Simulation summary

formula  space group  case  theory  remark  magnetization M [Bohr magnetons per atom]  observed
Sb2TiScO6  Pmm2, #25  -  DFT-PBEsol  -  0.06  -
Mg2Mn3AlSe8  R-3m, #166  -  vdW-DF-cx  -  0.85  -
Mn3Co3Sn2  P-4m2, #115  (001)-plane biaxial strain: -2.4%  DFT-PBEsol  -  1.45  -
CoCu  P-6m2, #187  -  optB86b-vdW  -  0.79  -
C1b MnPtSb  -  -  revPBE  -  1.37  saturation moment per atom = 1.38 μB (C1b)
Co3NiSiPb  P3m1  -1.5% uniaxial strain along [0001]  DFT-PBE  -  0.39  -
VNbO4  Cmmm  -0.5% biaxial strain in the (100) plane  DFT-PBEsol  -  0.31  -
La2FeAlO6  Fm-3m  -  PBE+U  -  0.50  -
hexagonal iron monotelluride  P63/mmc, #194  -0.5% strain applied along the [0001] axis  DFT (LDA)  -  0.98  -
K2BaCo2F8  R-3m  -  PBE+U  -  0.46  -
lead nickel tungstate  I4/m, #87  -  DFT-r2SCAN  -  0.20  -
MnFeGe2  P21  -1.6% uniaxial strain along [100]  DFT-PBE  -  0.78  -
LiNbO3-type manganese(II) titanate  -  pressure: 8 GPa  TPSS  -  0.00  -
K3Mo2OBr10  I4/mmm  -  DFT-PBEsol  -  0.19  -
CuIn2SnO6  P-6m2  -  LDA+U  -  0.11  -
MnCoNi  P3m1, #156  under biaxial strain of +3% in the (0001) plane, other dimensions fixed  DFT-PBEsol  doubtful  0.46  -
CrTiHfN3  Imm2  -1% biaxial strain in the (001) plane  BLYP  -  0.31  -
LuNi5  P6/mmm, #191  under biaxial strain of +2.4% in the (11-20) plane, other dimensions fixed  revPBE  -  0.25  -
TaCrN2  P-6, #174  -  DFT-PBE  -  0.30  -
MnAu2  I4/mmm, #139  (001)-plane biaxial strain: -3%  DFT-PBEsol  -  1.33  unstrained MnAu2 (tetragonal, I4/mmm): saturation moment per atom = 1.16 μB (in a saturating field, field-induced ferromagnetic state, extrapolated to infinite field and 0 K, magnetization)
Mn2ReCSn  P4/mmm, #123  (001)-plane biaxial strain: +0.5%  DFT-PBEsol  -  0.53  -
CsMn2P2  I4/mmm  -  DFT-PBE  -  0.73  -
AlVTe4  -  sheet  DFT-PBEsol  -  0.00  -
Sr2ZrRuO6  I4/m  +0.8% uniaxial strain along [001]  optB88-vdW  -  0.20  -